First-principles data

We ran PBEsol on a (110)-oriented surface of thortveitite-type lutetium disilicate (10.6 Å thick film) and found that its CBM depth below vacuum is 2.53 eV.